Simulation summary

[DFT-PBE] MnFeNi₂ (100) (I4̄m2, no. 119), 3.5 Å slab (remark: not the ground state): magnetic moment per atom = 2.09 μ_B/atom
[DFT-PBE] VSe (P6₃/mmc, no. 194) (remark: not the ground state): magnetic moment per atom = 1.23 μ_B/atom
[DFT-PBEsol] B2 HfCo (remark: not the ground state): magnetic moment per atom = 0.35 μ_B/atom
[DFT (LDA)] fcc Co (111), 6.0 Å slab: magnetic moment per atom = 1.65 μ_B/atom
[DFT-HSE06] α-LiErO₂ (001), 5.2 Å slab: magnetic moment per atom = 0.75 μ_B/atom
[DFT-PBEsol] InTiAs2 (P3m1), (11-20) surface, 8.4 Å film: magnetic moment per atom = 0.05 μ_B/atom
[DFT-PBEsol] fct FePt (101), 10.9 Å slab: magnetic moment per atom = 1.64 μ_B/atom
[DFT-PBEsol] B20 MnSi (001) (P2₁3, no. 198), 4.5 Å slab: magnetic moment per atom = 1.07 μ_B/atom
[RPBE] MnVO₄ (100) (Cmmm, no. 65), 6.3 Å slab: magnetic moment per atom = 0.67 μ_B/atom
[DFT-PBEsol] FeCo₃ (112̄0) (P6̄m2, no. 187), 4.9 Å slab (remark: doubtful: the cells may differ in a second way, such as a distortion that only some of them made, so their differences needn't come from the stated change): magnetic moment per atom = 1.98 μ_B/atom
[DFT-r2SCAN] TiNbCoRu (Imma, no. 74): magnetic moment per atom = 0.44 μ_B/atom
[DFT-PBEsol] L21 VCo₂Sn (110), 4.2 Å slab: magnetic moment per atom = 0.00 μ_B/atom
[DFT-r2SCAN] NiHfO₃ (R3̄, no. 148): magnetic moment per atom = 0.40 μ_B/atom
[TPSS] FePtNi₆ (Fm3̄m, no. 225): magnetic moment per atom = 0.87 μ_B/atom
[DFT-PBE] PrH3O3 (P63/m), (0001) surface, 7.5 Å film: magnetic moment per atom = 0.29 μ_B/atom
[DFT-r2SCAN] Co4Cu (Immm), (001) surface, 6.1 Å film: magnetic moment per atom = 1.46 μ_B/atom
[WC] CrTaO₄ (100) (Pmn2₁, no. 31), 9.1 Å slab: magnetic moment per atom = 0.50 μ_B/atom
[AM05] RbMnTe₂ (100) (I4̄m2, no. 119), 4.3 Å slab: magnetic moment per atom = 1.00 μ_B/atom
[DFT-PBE] Pd4Co2Si3 (Amm2): magnetic moment per atom = 0.09 μ_B/atom
[DFT-PBE] RhCo₂ (112̄0) (P3̄m1, no. 164), 5.2 Å slab: magnetic moment per atom = 1.55 μ_B/atom
[DFT-r2SCAN] PrHg₂ (P6/mmm, no. 191) (remark: not the ground state): magnetic moment per atom = 0.93 μ_B/atom
[DFT-PBE] CdNiO2 (P3m1): magnetic moment per atom = 0.50 μ_B/atom
[DFT-HSE06] VSnS4 (C2/m), sheet, 1 layer: magnetic moment per atom = 0.17 μ_B/atom
[DFT-r2SCAN] WMoIrCo5 (Amm2): magnetic moment per atom = 0.46 μ_B/atom
[HSE03] H2FeO2 (P-3m1): magnetic moment per atom = 0.80 μ_B/atom
[PBE+D3(BJ)] Fe₂PBr (P4mm, no. 99): magnetic moment per atom = 1.11 μ_B/atom
[HSEsol] CdNiCl₄ (C2/m, no. 12): magnetic moment per atom = 0.33 μ_B/atom
[PBEsol0] TiVO₄ (P2₁/m, no. 11): magnetic moment per atom = 0.17 μ_B/atom
[DFT-PBEsol] HfTiV₂O₈ (P2, no. 3): magnetic moment per atom = 0.17 μ_B/atom
[DFT-PBE] NiFe (001) (P2/m, no. 10), 14.4 Å slab: magnetic moment per atom = 1.66 μ_B/atom
[DFT-PBEsol] CoCuAl (110) (F4̄3m, no. 216), 5.8 Å slab: magnetic moment per atom = 0.24 μ_B/atom
[DFT-PBE] MnZnPd₂ (110) (Pmmm, no. 47), 6.7 Å slab: magnetic moment per atom = 1.12 μ_B/atom